Calculations on La3WSi6O18 [P3, trigonal] with DFT-r2SCAN yield a density of 4.54 g/cm³, an energy above competing phases of 137 meV/atom and a cohesive energy of 6.60 eV/atom.
Calculations on MoSi8As7S8 [P1, triclinic] with r²SCAN+rVV10 yield a density of 3.46 g/cm³, an energy above competing phases of 208 meV/atom and a cohesive energy of 4.02 eV/atom.
Calculations on the Au-In-Al compound Au6InAl2 [C2/c, monoclinic] with r²SCAN+rVV10 yield a density of 13.83 g/cm³, an energy above competing phases of 34 meV/atom, a cohesive energy of 3.91 eV/atom and a states at Fermi level of 0.27 per eV per atom.
With r²SCAN+rVV10, we obtain for the yttrium indium selenide Y3InSe6 [Cmc21, orthorhombic] a density of 5.35 g/cm³, an energy above competing phases of 16 meV/atom and a cohesive energy of 4.99 eV/atom.
With DFT-r2SCAN, we obtain for anti-CdI2-type dititanium oxide a density of 5.11 g/cm³, an energy above competing phases of 7 meV/atom, a cohesive energy of 6.04 eV/atom and a states at Fermi level of 0.31 per eV per atom. Experimentally, it has a density of 5 g/cm³ (hexagonal, X-ray density).
Calculations on Pd3Tl2Se2 [R-3m] with DFT-r2SCAN yield a density of 9.88 g/cm³, an energy above competing phases of -18 meV/atom, a cohesive energy of 3.47 eV/atom and a states at Fermi level of 0.50 per eV per atom.
Calculations on the calcium lanthanum aluminum oxide CaLaAlO4 [Cmcm, orthorhombic] with DFT-r2SCAN yield a density of 5.30 g/cm³, an energy above competing phases of 35 meV/atom and a cohesive energy of 6.46 eV/atom.
With r²SCAN+D4, we obtain for Y3C2 [P-3m1] a density of 4.59 g/cm³, an energy above competing phases of 10 meV/atom and a states at Fermi level of 0.34 per eV per atom.
With DFT-r2SCAN, we obtain for the cobalt nickel phosphide Co3Ni9P4 [P1, triclinic] a density of 8.01 g/cm³, an energy above competing phases of 31 meV/atom, a cohesive energy of 4.74 eV/atom and a states at Fermi level of 0.51 per eV per atom.
With DFT-r2SCAN, we obtain for the Ca-Pt-Al compound CaPtAl [Pnma, orthorhombic] a density of 7.31 g/cm³, an energy above competing phases of -17 meV/atom, a cohesive energy of 4.82 eV/atom and a states at Fermi level of 0.42 per eV per atom.
Calculations on the Ca-Y compound Ca8Y [I4/mmm, tetragonal] with DFT-PBEsol yield a density of 1.92 g/cm³, an energy above competing phases of 55 meV/atom and a states at Fermi level of 1.52 per eV per atom.
Calculations on the lead nickel indium oxide PbNi2InO6 [R3, rhombohedral] with DFT-r2SCAN yield a density of 8.02 g/cm³, an energy above competing phases of 44 meV/atom, a cohesive energy of 4.39 eV/atom and a states at Fermi level of 0.17 per eV per atom.
With DFT-r2SCAN, we obtain for the lithium protactinium niobium selenide Li12Pa3NbSe16 [C2, monoclinic] a density of 5.12 g/cm³, an energy above competing phases of 2 meV/atom and a cohesive energy of 4.09 eV/atom.
Calculations on Sb3TeSe6 [P21/m, monoclinic] with r²SCAN+rVV10 yield a density of 5.45 g/cm³, an energy above competing phases of 80 meV/atom, a cohesive energy of 2.85 eV/atom and a states at Fermi level of 0.09 per eV per atom.
With DFT-r2SCAN, we obtain for the tungsten oxide W54O [P-4m2, tetragonal] (NSP calculation) a density of 19.02 g/cm³, a cohesive energy of 7.86 eV/atom and a states at Fermi level of 0.407 per eV per atom.
Calculations on Sc3ZrN3 [I-43m] with revTPSS yield a density of 4.78 g/cm³ and a states at Fermi level of 0.36 per eV per atom.
Calculations on Sr5Cd3 [I4/mcm] with r²SCANh yield a density of 4.03 g/cm³ and an energy above competing phases of -5 meV/atom.
Calculations on the titanium zinc nitride Ti3Zn3N [Fd-3m, cubic] with DFT-r2SCAN yield a density of 6.34 g/cm³, an energy above competing phases of -11 meV/atom, a cohesive energy of 4.13 eV/atom and a states at Fermi level of 0.60 per eV per atom.
Calculations on bismuth scandate [R3c, rhombohedral] with DFT-r2SCAN yield a density of 7.29 g/cm³, an energy above competing phases of 26 meV/atom and a cohesive energy of 5.49 eV/atom.
Calculations on the titanium molybdenum carbide Ti2Mo2C3 [C2/m, monoclinic] with DFT (LDA) yield a density of 7.07 g/cm³, an energy above competing phases of 16 meV/atom and a states at Fermi level of 0.35 per eV per atom.
With DFT-r2SCAN, we obtain for the barium manganese oxide BaMn3O6 [C2/m, monoclinic] a density of 5.76 g/cm³, an energy above competing phases of 49 meV/atom, a cohesive energy of 5.18 eV/atom and a states at Fermi level of 0.15 per eV per atom.
Calculations on HgZn4Se4S [Imm2, orthorhombic] with DFT-r2SCAN yield a density of 5.78 g/cm³, an energy above competing phases of 23 meV/atom and a cohesive energy of 2.68 eV/atom.
Calculations on the zinc hafnium nitride ZnHfN2 [Pna21, orthorhombic] with DFT-r2SCAN yield a density of 8.44 g/cm³, an energy above competing phases of 56 meV/atom and a cohesive energy of 5.47 eV/atom.
Calculations on the vanadium gallium tin carbide V4GaSnC2 [Pmmn, orthorhombic] with DFT-r2SCAN yield a density of 6.90 g/cm³, an energy above competing phases of 23 meV/atom, a cohesive energy of 5.49 eV/atom and a states at Fermi level of 0.51 per eV per atom.
With DFT-r2SCAN, we obtain for the lanthanum palladium gold hydride La4Pd8Au16H [P4/mmm, tetragonal] (NSP calculation) a density of 14.02 g/cm³, a cohesive energy of 4.16 eV/atom and a states at Fermi level of 0.264 per eV per atom.
Calculations on the magnesium niobium oxide Mg4Nb2O9 [P-3c1, trigonal] with r²SCAN+rVV10 yield a density of 4.43 g/cm³, an energy above competing phases of -14 meV/atom and a cohesive energy of 6.14 eV/atom.
Calculations on CeAgP4O12 [P21/c, monoclinic] with r²SCAN+U yield a density of 3.87 g/cm³ and an energy above competing phases of -14 meV/atom.
With rev-vdW-DF2, we obtain for the strontium lanthanum nitride Sr2LaN2 [R-3m, rhombohedral] a density of 4.63 g/cm³, an energy above competing phases of 11 meV/atom and a states at Fermi level of 0.20 per eV per atom.
With rev-vdW-DF2, we obtain for Zr8Mo15O60(SO4) [Cm, monoclinic] a density of 3.74 g/cm³ and an energy above competing phases of 15 meV/atom.
With r²SCAN+rVV10, we obtain for Hg8Cd3IrTe8S4 [Cm, monoclinic] a density of 7.55 g/cm³, an energy above competing phases of 146 meV/atom, a cohesive energy of 2.28 eV/atom and a states at Fermi level of 0.04 per eV per atom.
With DFT-r2SCAN, we obtain for the cerium palladium silicide CePd2Si2 [I4/mmm, tetragonal] a density of 7.66 g/cm³, an energy above competing phases of -51 meV/atom, a cohesive energy of 5.24 eV/atom and a states at Fermi level of 0.63 per eV per atom.
Calculations on the hafnium tin molybdenum oxide Hf12Sn3MoO32 [C2, monoclinic] with DFT-r2SCAN yield a density of 8.84 g/cm³, an energy above competing phases of 49 meV/atom and a cohesive energy of 7.09 eV/atom.